B5N4P [I-4]
functional: PBEsol
energy of formation: -0.8 eV/atom

Sr2PdPtAs2 [Pc]
functional: r2SCAN+D3(BJ)-ATM
energy of formation: -1.1 eV/atom

Sc3InO [Pmmm]
functional: HSE06
remark: doubtful: it includes the strain energy of another functional's geometry
energy of formation: -1.5 eV/atom

Ba5SrS2Se4 [C2/m]
functional: PET-OMAD-S (machine-learned potential)
energy of formation: -2.1 eV/atom

MgIn2ZnF6 [Fm-3m]
functional: GAM
energy of formation: -2.4 eV/atom

ScInN2 [I4_1/amd]
functional: PET-MAD-S 1.6 (machine-learned potential)
energy of formation: -1.1 eV/atom

Zr2Ti3Ir [R-3m]
functional: SCAN+rVV10
energy of formation: -0.6 eV/atom

TiRu2PtAl2 [Cmmm]
functional: PET-OMat-S (machine-learned potential)
energy of formation: -0.9 eV/atom